Calculated properties

Formula; Space group; Functional; N(E) within ~0.2 eV of EF [states/eV per atom]
Co₃PtGe₄; C2/m; LDA; 0.498
delafossite PtCoO₂; -; TM; 0.148